First-principles data

CaNi3ZnAl in P2/m, -1.5% uniaxial strain along [100]; r²SCAN+rVV10; N(E) within ~0.2 eV of E$_{F}$ 0.533 states/eV per atom; energy relative to the unstrained structure 1.542 meV atom⁻¹; uniaxial normal stress (compression negative) -2.253 GPa
TiCoAuGa in I-4m2, at 4 gigapascals; PBEsol; N(E) within ~0.2 eV of E$_{F}$ 0.389 states/eV per atom; mean Fermi velocity ⟨v$_{F}$⟩ 2.328 10⁵ m/s; spin polarization near the Fermi level 61.83 %; maximum local spin moment 0.904 Bohr magnetons
SnZrS3Se in Cm; LDA; N(E) within ~0.2 eV of E$_{F}$ 0.174 states/eV per atom
TaIr3 in P63/mmc; r²SCAN+rVV10; N(E) within ~0.2 eV of E$_{F}$ 0.329 states/eV per atom
W$_{2}$RuCu in Cmmm; r2SCAN; N(E) within ~0.2 eV of E$_{F}$ 0.548 states/eV per atom; free-carrier plasma energy averaged over all directions 5.896 eV; direction-averaged ρλ 9.237 10⁻¹⁶ Ω m²
CoSn in P6$_{3}$/mmc; WC; N(E) within ~0.2 eV of E$_{F}$ 0.980 states/eV per atom; mean Fermi velocity ⟨v$_{F}$⟩ 3.191 10⁵ m/s
ZrSnSeTe$_{3}$ in P3m1; rev-vdW-DF2; N(E) within ~0.2 eV of E$_{F}$ 0.611 states/eV per atom
HfZr$_{2}$S$_{2}$Se$_{2}$Te$_{2}$ in Cm, biaxial ε$_{∥}$ = +2.4%, (001) plane; rSCAN; N(E) within ~0.2 eV of E$_{F}$ 0.060 states/eV per atom
WNi$_{6}$Sn in P4/mmm; rVV10; N(E) within ~0.2 eV of E$_{F}$ 1.033 states/eV per atom
titanium arsenide in P-6m2, biaxial ε$_{∥}$ = -2%, (0001) plane; HSE12s; N(E) within ~0.2 eV of E$_{F}$ 0.201 states/eV per atom; spin polarization near the Fermi level 18.64 %; maximum local spin moment 0.710 Bohr magnetons; energy relative to the unstrained structure 9.374 meV atom⁻¹; mean in-plane stress σ$_{∥}$ (positive = tensile) -4.535 GPa
Nb$_{5}$Ni in Cmmm; PBEsol; N(E) within ~0.2 eV of E$_{F}$ 0.981 states/eV per atom
AlLaSn in P63/mmc; optB88-vdW (remark: doubtful); N(E) within ~0.2 eV of E$_{F}$ 0.218 states/eV per atom
ScRhCuAl in F-43m; OFR2; N(E) within ~0.2 eV of E$_{F}$ 0.541 states/eV per atom; mean Fermi velocity ⟨v$_{F}$⟩ 5.389 10⁵ m/s
Ti$_{3}$In in Pm-3m; vdW-DF; N(E) within ~0.2 eV of E$_{F}$ 1.100 states/eV per atom
SnFe3Ge2 in P6/mmm, -0.5% uniaxial strain along [11-20]; rev-vdW-DF2; N(E) within ~0.2 eV of E$_{F}$ 1.109 states/eV per atom; spin polarization near the Fermi level -42.80 %; maximum local spin moment 1.431 Bohr magnetons
TaPd$_{2}$Ga in P4/mmm; WC; N(E) within ~0.2 eV of E$_{F}$ 0.632 states/eV per atom; mean Fermi velocity ⟨v$_{F}$⟩ 5.007 10⁵ m/s
TiVAl$_{2}$ in I4/mmm; WC; N(E) within ~0.2 eV of E$_{F}$ 0.695 states/eV per atom; mean Fermi velocity ⟨v$_{F}$⟩ 3.379 10⁵ m/s
Hf$_{3}$S in R-3c, fixed Ti$_{3}$S cell; LDA (VWN); N(E) within ~0.2 eV of E$_{F}$ 0.499 states/eV per atom
ZnCuSb2 in Amm2; r2SCAN; N(E) within ~0.2 eV of E$_{F}$ 0.294 states/eV per atom; mean Fermi velocity ⟨v$_{F}$⟩ 10.61 10⁵ m/s; free-carrier plasma energy averaged over all directions 6.887 eV; direction-averaged ρλ 12.80 10⁻¹⁶ Ω m²
ZrPdNiGa in F-43m; PBEsol; N(E) within ~0.2 eV of E$_{F}$ 0.729 states/eV per atom; mean Fermi velocity ⟨v$_{F}$⟩ 3.535 10⁵ m/s
Mn$_{4}$GaAl in Cmmm, biaxial ε$_{∥}$ = -1.2%, (001) plane; PBEsol; N(E) within ~0.2 eV of E$_{F}$ 0.931 states/eV per atom; energy relative to the unstrained structure 4.656 meV atom⁻¹; mean in-plane stress σ$_{∥}$ (positive = tensile) -5.788 GPa
BaPdPbSi2 in I4mm, on the lattice of BaPdGeSi2; r2SCAN; N(E) within ~0.2 eV of E$_{F}$ 0.318 states/eV per atom
Rh$_{2}$ZnIn in P4/mmm, biaxial ε$_{∥}$ = +2%, (110) plane; HSE06; N(E) within ~0.2 eV of E$_{F}$ 0.275 states/eV per atom; mean Fermi velocity ⟨v$_{F}$⟩ 7.464 10⁵ m/s; energy relative to the unstrained structure 11.22 meV atom⁻¹; mean in-plane stress σ$_{∥}$ (positive = tensile) 5.811 GPa
SrNi$_{2}$Si in R-3m; PBEsol; N(E) within ~0.2 eV of E$_{F}$ 0.616 states/eV per atom; mean Fermi velocity ⟨v$_{F}$⟩ 4.826 10⁵ m/s; G$_{H}$ 37.78 GPa; E$_{VRH}$ 98.70 GPa; C$_{11}$ 194.8 GPa; C$_{12}$ 75.13 GPa
VNb$_{3}$C$_{2}$N$_{2}$ in P3m1; HSE06; N(E) within ~0.2 eV of E$_{F}$ 0.439 states/eV per atom
famatinite Cu3SbS4 in I-42m, +2.4% biaxial strain in the (100) plane; r2SCAN; N(E) within ~0.2 eV of E$_{F}$ 0.166 states/eV per atom; energy relative to the unstrained structure 5.586 meV atom⁻¹; mean in-plane stress σ$_{∥}$ (positive = tensile) 1.905 GPa
W$_{5}$Ag in Cmmm; r2SCAN; N(E) within ~0.2 eV of E$_{F}$ 0.786 states/eV per atom
Ca$_{2}$ScC$_{3}$ in Immm; optB86b-vdW; N(E) within ~0.2 eV of E$_{F}$ 0.345 states/eV per atom
Ge$_{3}$C in R-3m, biaxial ε$_{∥}$ = +1.6%, (0001) plane; TM; N(E) within ~0.2 eV of E$_{F}$ 0.067 states/eV per atom
CoCu$_{5}$ in Cmmm, fixed PdCu$_{5}$ cell; r2SCAN; N(E) within ~0.2 eV of E$_{F}$ 0.350 states/eV per atom; spin polarization near the Fermi level -16.29 %; maximum local spin moment 1.888 Bohr magnetons
RuAuO3 in Pmmm; LDA; N(E) within ~0.2 eV of E$_{F}$ 0.421 states/eV per atom
Mg$_{5}$Y$_{3}$ in I4/mmm, fixed Mg$_{5}$Sc$_{3}$ cell; AM05; N(E) within ~0.2 eV of E$_{F}$ 0.758 states/eV per atom